[r2SCAN meta-GGA] hexagonal ReCuO4 (P6_3): density ρ = 3.60 g cm⁻³, energy relative to the most stable decomposition products = 38 meV per atom, atomisation energy per atom = 5.20 eV atom⁻¹; vs measured: ReCuO4 (phase not stated): density = 5.7 g/cm³
[r2SCAN meta-GGA] orthorhombic IrS2 (Pnnm): density ρ = 8.52 g cm⁻³, energy relative to the most stable decomposition products = 108 meV per atom, atomisation energy per atom = 4.76 eV atom⁻¹, density of states at the Fermi energy = 0.56 per eV per atom; vs measured: IrS2 (Pnma): density = 8.43 g/cm³ (300 K), cohesive energy = 4.77 eV per atom
[r²SCAN+U] hexagonal MnNaCl3 (P-6c2): calculated Eg^dir = 4.81 eV
[diffusion Monte Carlo on cohesion (with LDA's fixed nodes, against r²SCAN)] monoclinic NaClF2 (C2/m): DMC correction to the cohesive energy = -0.10 eV atom⁻¹
[GGA-PBE] monoclinic LuLiSi2O6 (C2/c): formation enthalpy = -2.91 eV atom⁻¹
[r²SCAN+rVV10] tetragonal AlInLi2S4 (I-4): total magnetic moment per atom = 0.00 μB per atom
[r2SCAN meta-GGA] rhombohedral TcFe2ZnO6 (R3): μ_0M_s = 0.79 T
[r2SCAN meta-GGA] orthorhombic CoMgLa2 (Pnma): site magnetic moment (max.) = 0.26 Bohr magnetons, μ_0M_s = 0.02 T, magnitude of the spin polarisation of the Fermi-level density of states = 0.0 %, magnetic energy difference ΔE = E_other − EFM (lowest-energy other order) = 1 meV per magnetic atom